{"formula": "SrBi2O4", "sg": "Pbam", "xc": "r2SCAN+rVV10", "calculated band gap [eV]": 2.25}
{"formula": "Ca3GeSe4", "sg": "P4/mmm", "xc": "r2SCAN+rVV10", "calculated band gap [eV]": 1.07}
{"formula": "CdGaAsS", "sg": "Pmn2_1", "xc": "DFT (r2SCAN)", "B0 [GPa]": 65}
{"formula": "GeSi5", "sg": "I-4m2", "case": "wavelength: 800", "xc": "HSE06 with independent particles, at long wavelengths", "long-wavelength refractive index (HSE06-IPA)": 3.25, "long-wavelength birefringence in the independent-particle approximation with HSE06 bands": 0.015}
{"formula": "TiAl9", "sg": "Cmmm", "case": "(010) surface", "xc": "DFT (r2SCAN)", "work function φ [eV]": 4.44}
{"formula": "Ba3BiN", "sg": "R-3m", "xc": "r2SCAN+rVV10", "volumetric mass density [g/cm3]": 6.28, "ΔE vs. competing phases [meV/atom]": 11, "energy of cohesion [eV/atom]": 3.88}
{"formula": "Be2PN3", "sg": "Imm2", "xc": "hybrid DFT (HSE06)", "formation energy [eV/atom]": -1.08}
{"formula": "LiGaTiGeO6", "sg": "Cm", "xc": "DFT (r2SCAN)", "volumetric mass density [g/cm3]": 4.98, "ΔE vs. competing phases [meV/atom]": 37, "energy of cohesion [eV/atom]": 5.41}
{"formula": "Ba2Pb3O8", "sg": "C2/m", "case": "(31-1) surface", "xc": "DFT (r2SCAN)", "surface formation energy [J m⁻²]": 0.61}
{"formula": "CaY5P2S4", "sg": "C2/m", "xc": "DFT (r2SCAN)", "rigidity modulus [GPa]": 59, "modulus of elasticity [GPa]": 145}
{"formula": "ZnSc4N3", "sg": "P6_3/mmc", "case": "(10-11)-oriented surface", "xc": "DFT (r2SCAN)", "surface formation energy [J m⁻²]": 1.49}
{"formula": "LiTaW2ON4", "sg": "P-6c2", "xc": "DFT (r2SCAN)", "B0 [GPa]": 237}
{"formula": "OsSn2", "sg": "Cmce", "xc": "DFT (r2SCAN)", "V/N [A^3/atom]": 20.9}
{"formula": "MoNOF7", "sg": "Cm", "xc": "r2SCAN+rVV10", "V/N [A^3/atom]": 14.5}
{"formula": "LiSr6Ga6TaO18", "sg": "R-3", "case": "start: r²SCAN", "xc": "G0W0 from r2SCAN", "minimum over k of Ec(k) − Ev(k) in r2SCAN-based G0W0 [eV]": 6.14, "ΔEg (direct minus fundamental, G0W0 from r²SCAN) [eV]": 0.02}
{"formula": "Y3Ta3NiOsIr4Sb6", "sg": "Pmm2", "case": "(0 1 0)-oriented surface, ISPIN = 1", "xc": "DFT (r2SCAN)", "ionization energy [eV]": 3.83}
{"formula": "Mg6Pd3Sn", "sg": "P4/mmm", "xc": "DFT-PBEsol", "calculated band gap [eV]": 0.00}
{"formula": "MgCoAl4", "sg": "Pmma", "case": "spin-orbit: if heavy", "xc": "phonons alone in r2SCAN, at 300 K", "r2SCAN electron-phonon resistivity at 300 K, SOC-corrected where applicable [μΩ·cm]": 14.42, "conduction-electron mean free path at 300 K calculated with r2SCAN plus any correction for spin-orbit interaction [nm]": 16.0}
{"formula": "Li2CaSi4S4", "sg": "P-3m1", "xc": "HSEsol", "calculated band gap [eV]": 1.47}
{"formula": "InAlSe3", "sg": "Cm", "xc": "r2SCAN+rVV10", "volumetric mass density [g/cm3]": 4.69, "ΔE vs. competing phases [meV/atom]": 28, "energy of cohesion [eV/atom]": 3.72}
{"formula": "Ga11Ti2V11O48", "sg": "P1", "case": "gap: HSE06, wavelength: 193, period: 100, width: 28, height: 150", "xc": "Meep, on r2SCAN with the gap of HSE06", "ER of the wire-grid polarizer (WGP) at 193 nm [dB]": 45.5, "pass-axis transmittance of the wire grid at 193 nm [%]": 33}
{"formula": "ThIrSb", "sg": "F-43m", "case": "temperature: 900, carriers: holes, doping: 19", "xc": "DFT (r2SCAN)", "ratio of the maximum p-type power factor along the best axis to the worst-axis power factor at the same carrier concentration (AMSET, 900 K)": 1.0, "p-type zT_max at 900 K for an assumed κ_lat": 2.84, "DP constant for holes [eV]": 1.0, "ε_inf specified in the AMSET settings": 20.8, "ε_static as supplied to AMSET": 28.1}
{"formula": "KNaTa2Si4O14", "sg": "Pc", "case": "(0 1 0)-oriented surface", "xc": "DFT (r2SCAN)", "surface formation energy [J m⁻²]": 1.17}
{"formula": "MoRe4N3", "sg": "P6_3/mmc", "xc": "DFT (r2SCAN)", "B0 [GPa]": 410}
{"formula": "CoBe4Al", "sg": "F-43m", "xc": "DFT (r2SCAN)", "magnetic moment per atom [μ_B/atom]": 0.00}
{"formula": "TaZn3", "sg": "Pm-3m", "case": "(100) surface", "xc": "DFT (r2SCAN)", "surface formation energy [J m⁻²]": 2.15}
{"formula": "Ti3Cu", "sg": "Pm-3n", "xc": "DFT (r2SCAN)", "remark": "the magnetic order is undecided", "magnetic moment per atom [μ_B/atom]": 0.00}
{"formula": "LiNiO2", "sg": "C2/m", "case": "temperature: 300", "xc": "hybrid DFT (HSE06)", "remark": "without scattering by spins", "highest principal lattice thermal conductivity at 300 K from the Peierls–Boltzmann equation with the HSE06 hybrid functional [W m⁻¹ K⁻¹]": 24.87, "orientation-averaged phonon thermal conductivity at 300 K excluding phonon-isotope scattering (BTE with the HSE06 hybrid functional) [W m⁻¹ K⁻¹]": 14.40, "phonon thermal conductivity along a at 300 K from the BTE with HSE06 force constants [W m⁻¹ K⁻¹]": 12.09, "κL along b at 300 K (BTE, HSE06) [W m⁻¹ K⁻¹]": 24.87, "HSE06 lattice thermal conductivity κ_lat in the c direction at 300 K from the phonon Boltzmann equation [W m⁻¹ K⁻¹]": 5.92}
{"formula": "CdZn2O3", "sg": "Cmc2_1", "xc": "r2SCAN+D3", "wavenumber of the strongest IR band [1/cm]": 382, "band strength A of the most intense infrared absorption [km/mol per formula unit]": 966, "volume-normalised total infrared band strength [km/mol per Å³]": 41.02, "IR intensity ratio I_max/ΣI [%]": 30, "ω_max(Γ) without LO-TO splitting [1/cm]": 546}
{"formula": "Cd2TaNbO6", "sg": "P3", "xc": "hybrid DFT (HSE06)", "magnetic moment per atom [μ_B/atom]": 0.00}
{"formula": "Ti7NbN8SBr7", "sg": "P4mm", "xc": "DFT (r2SCAN)", "calculated band gap [eV]": 0.40}
{"formula": "trirutile Ta2VO6", "case": "temperature: 300, grain: 50, mass of: Ta, mass: 51.0", "xc": "Boltzmann equation in r2SCAN+U, with Ta's mass set to 51", "remark": "without scattering by spins", "average lattice thermal conductivity at 300 K (BTE, r2SCAN+U) with the atomic mass of one element changed [W m⁻¹ K⁻¹]": 10.95, "lattice thermal conductivity along the most conductive direction at 300 K from the Boltzmann transport equation (r2SCAN+U, atomic mass of one element changed) [W m⁻¹ K⁻¹]": 11.11, "r2SCAN+U BTE phonon thermal conductivity κph in the direction of poorest heat conduction at 300 K, with one element's atomic mass changed [W m⁻¹ K⁻¹]": 10.65, "r²SCAN+U Boltzmann-transport phonon thermal conductivity anisotropy factor (maximum/minimum) at 300 K with one element's atomic mass altered": 1.04, "mean lattice thermal conductivity κl at 300 K with all elements monoisotopic and one assigned a different mass (Boltzmann transport, r2SCAN with a Hubbard U) [W m⁻¹ K⁻¹]": 10.97, "r²SCAN+U phonon BTE thermal conductivity in the a direction at 300 K with a modified mass for one atomic species [W m⁻¹ K⁻¹]": 11.11}